DFT results

r2SCAN gives Au(IO3)2 (No. 14) a heat of formation of -0.12 eV per atom.
r2SCAN+rVV10 predicts that 3R-TaSe2 has a heat of formation of -0.94 eV per atom.
r2SCAN+D4 predicts that (S4Br2)(BBr3)2 (No. 1) has a heat of formation of -0.30 eV per atom.
HSE06 gives Ba2AcSbO6 (R-3) a heat of formation of -2.62 eV per atom.